{"compound": "supported In_5 cluster on bare GaAs(110)", "system": "lowest heaped or upright form", "method": "r2SCAN+rVV10", "shortest intracluster In–In distance [Å]": 2.89, "shortest adsorbate–Ga(surface) distance [Å]": 2.72, "sum of the Bader charges of the cluster atoms [e]": 1.28, "net Hirshfeld spin moment of the cluster [μ_B]": 0.5, "adhesion energy relative to the free cluster frozen in its supported geometry (positive = bound) [eV]": 6.06}
{"compound": "beryllium-doped HfO₂ in the polar Pca2_1 phase, Be on 3.12% of cation sites with compensating V_O on 1.56% of O sites", "system": "(001) film at +2% biaxial strain, one quasi-random Hf31BeO63 cell, uniform polarization reversal with the polar and spacer layers swapping roles", "method": "r2SCAN+rVV10", "average volume per cation in the transition-state structure [Å^3]": 34.32, "calculated bandgap (at the transition state) [eV]": 4.37}
{"compound": "diffusion of C along the (112̄3)[11̄00] symmetric tilt GB in hcp Ru", "method": "DFT (r2SCAN)", "remark": "this method missed its lab check", "total activation energy for diffusion along [11̄00] [eV]": 0.41, "total activation energy for diffusion along [112̄2̄] [eV]": 1.01, "activation energy in the easiest direction minus the bulk value [eV]": -1.04, "minimum Q_gb plus segregation energy, relative to lattice diffusion [eV]": -2.25}
{"compound": "gas-phase reaction WCl₅ + HBr → WBrCl₄ + HCl", "method": "ωB97X-D3(BJ)", "entropy of reaction at 298 K and 1 bar [J/(mol K)]": 5.5, "change in zero-point energy on reaction [kJ mol⁻¹]": 0.8}